Computed values

Q: What does LAK on r²SCAN geometries give for a Zn atom (bonded to 4 O; 3.51 Å from the defect) at interstitial H (charge -1; as H on metal; nearest metals Zn at 1.7 Å, Zn at 1.8 Å, In at 3.0 Å, Ga at 3.0 Å and In at 3.2 Å) in amorphous 2:1:2 indium-gallium-zinc oxide (remark: such values missed their lab check; a learned potential made the glass; usually not the lowest form at this charge; the sign means little, as η is near 1)?
A: The ⁶⁷Zn quadrupole coupling C_Q (eQV_zz/h) is -20.2 MHz.

Q: What does rev-vdW-DF2 with HSE06 band edges give for a Mn(Al) center in Al7 N8 Sc1 (Cm, monoclinic) (ordered-alloy cell, site 2a, N coordination number 4, mean distance to these N atoms 1.91 Å, with elemental reference states as the atomic chemical potentials) (remark: not checked against measurements)?
A: The midgap formation energy is 3.38 eV and the preferred defect charge q with the electron chemical potential at mid-gap is 0.00 e.

Task: estimate the DFT-HSE06 result for substitutional F on the O site in amorphous In-Ga-O (In:Ga = 1:1) (site of an O atom bonded in the pristine cell to Ga at 1.82 Å, In at 2.03 Å, Ga at 2.11 Å) (remark: a learned potential made the glass; not checked against measurements; one site in one model).
Answer: Fermi level, counted upwards from the conduction band minimum, at which the ion takes two electrons and parts into a neutral O vacancy and a distant ion (charge +1) 0.43 eV

Task: estimate the rev-vdW-DF2 on r²SCAN+rVV10 geometries result for isolated Sn atom on substrate-free 1T-HfSe2 single layer with a cross-layer Se vacancy pair on nearest-neighbour top and bottom sites (remark: not checked against measurements; may not be converged; the empty opening is metastable; assumes that the spin changes freely; leaving the opening costs more).
Answer: through-plane migration barrier across the sheet from the landing site 0.18 eV and penetration barrier through the sheet from the most stable site 0.22 eV

Q: What does RPA@PBEsol//r²SCAN+rVV10 give for the reaction HCl(g) → HCl(surface, split or whole) on initially bare Cu2O(111), after adsorbing 4.8 HCl per nm² (1.24 nm² cell) (remark: not checked against measurements; a rebuilt layer, which a real surface needn't reach)?
A: The avg. reaction energy, zero to current coverage is -1.58 eV.

Q: What does PBEsol on HSE06 geometries give for Mg(Al)–Mg(Al) in theta-Al2O3 (charge +1, spin 3/2, on the Al site with 4 O at a mean 1.77 Å and the Al site with 6 O at a mean 1.93 Å, about C1 symmetry, nucleus: Al with 6 O at 1.88 to 1.93 Å, 1.88 Å from the atom with the most spin) (remark: the isotropic part lacks core polarization)?
A: The a_iso(²⁷Al) is -5.83 MHz and the ²⁷Al anisotropic hyperfine constant b (A∥ = a + 2b) is 0.30 MHz.

Q: What does DFT-PBEsol give for Cu(Bi) Σ11 (332)/[1-10] symmetric tilt grain boundary, fcc Cu host with Bi at the boundary (areal solute density 1/1.20 nm⁻²) (remark: the same calculation in r2SCAN missed its lab check)?
A: The min E_seg vs. substitutional solute in bulk Cu (E_seg < 0: segregation favored) is -1.14 eV.

Q: What does DFT-HSE06 give for H at an interstitial site near the interface between (0001)-oriented 4H-SiC and its Al2O3 overlayer (4.6 Å into the amorphous Al2O3 from interface 2, the C face, (000-1), of 4H-SiC against Al2O3, bonded to 1 O at charge +1, bonded to 1 O at charge -1, Fermi level at the VBM of 4H-SiC, against H2 molecules) (remark: one site in one model; not converged with the cell's size; not checked against measurements)?
A: The defect formation energy in charge state +1 is -0.57 eV.

Task: estimate the RPBE result for Cl diffusion along the Σ9 (221)[1-10] symmetric tilt grain boundary in bcc Mo (remark: the same calculation in r2SCAN missed its lab check).
Answer: E(substitutional Cl) − E(most stable Cl state there) 0.18 eV, energy of the Cl–vacancy complex on Mo sites above the most stable Cl configuration there 0.13 eV and energy difference between the Cl interstitial or interstitialcy and the most stable state of Cl there 0.00 eV

Task: estimate the r²SCAN+rVV10 result for the reaction Ge-O + HBr → Ge-Br + H-O of one molecule with one Ge-O bond in amorphous GeO2 network (pristine network before the molecule arrives, at one representative 1.74 Å bond from the attacked Ge in its GeO4 unit to the leaving O, which bridges 2 Ge at 127°) (remark: a learned potential made the glass).
Answer: atoms-in-molecules (AIM) charge on the Ge undergoing attack 2.51 e and net Bader charge on the departing O -1.25 e

Task: estimate the PBEsol on r²SCAN geometries result for an Os(B) center in B2 Hf1 (P6/mmm, hexagonal) (chemical potentials bounded by the elemental phases or spontaneous vacancy formation, competing compounds not considered) (remark: not checked against measurements; may not be converged with the cell's size).
Answer: heat of solution of bulk osmium at the Hf-rich limit 5.53 eV and heat of solution of bulk osmium at the B-rich limit 7.15 eV

Q: What does optB88-vdW//rev-vdW-DF2 give for the reaction Hf(N(CH3)2)4(g) + 2 SiH4(g) → HfSi2(s) + 4 CH3NCH2(g) + 6 H2(g) (remark: this method missed its lab check, putting depositions too far uphill)?
A: The ZPE-uncorrected reaction energy (electronic energies only) is 5.02 eV, the free energy change of the reaction at 200 °C, 1 bar of each gas is -0.02 eV, the free energy change of the reaction at 300 °C, 1 bar of each gas is -0.90 eV and the free energy change of the reaction at 400 °C, 1 bar of each gas is -1.80 eV.

Task: estimate the transition-state theory on r²SCAN+rVV10 result for the reaction O-WF5* + H2Se → O-WF4(SeH)* + HF (co-reactant's ligand exchange; following O-H* + WF6 → O-WF5* + HF; the grafted W is bonded to one O of the surface) on hydroxylated α-cristobalite SiO2(101) (single silanols, 4.9 OH/nm²) (slab area 1.63 nm² per cell) (remark: this method missed its lab check on barriers; a higher saddle may lie on the way; the products lie above the transition state).
Answer: log10 of the rate constant (s⁻¹) for reaction from the adsorbed state at 300 °C 2.0 and log10 of the rate constant (s⁻¹) for reaction from the adsorbed state at 400 °C 3.0

Q: What does r²SCAN+rVV10 on rev-vdW-DF2 geometries give for an ordered monolayer of the alkyne C12H5F17 (R-C≡CH → RCC* + ½ H2, R = 1H,1H,2H,2H-perfluorodecyl) on bare Al(111) substrate (coverage 2.42 molecules nm⁻², 1 per surface cell) (remark: not checked against measurements)?
A: The φ (uncoated substrate) is 4.16 eV.

Q: What does HISS + transition-state theory with r²SCAN prefactors give for O-site vacancy in the amorphous phase of InGaZnO4 (N = 168 atoms, sample 6) (remark: a learned potential made the glass; not checked against measurements)?
A: The base-10 logarithm of the defect diffusivity in cm²/s at 100 °C, Fermi energy at the conduction band edge, with trapping at charge 0 is -21.3, the base-10 logarithm of the defect diffusivity in cm²/s at 200 °C, Fermi energy at the conduction band edge, with trapping at charge 0 is -17.2, the base-10 logarithm of the defect diffusivity in cm²/s at 300 °C, Fermi energy at the conduction band edge, with trapping at charge 0 is -14.6 and the base-10 logarithm of the defect diffusivity in cm²/s at 400 °C, Fermi energy at the conduction band edge, with trapping at charge 0 is -12.7.

Q: What does PBEsol on rescaled r²SCAN geometries give for a Br(i) center in Al3 Ru2 (I4/mmm, tetragonal) (most favorable site, Br coordination: 2 Al + 4 Ru, host Al off-lattice, referenced to HBr with H2 as product) (remark: not checked against measurements; the small cell strains the interstitial, raising its energy)?
A: The solution energy without ZPE correction is 6.22 eV and the impurity solution energy after r2SCAN zero-point correction is 6.24 eV.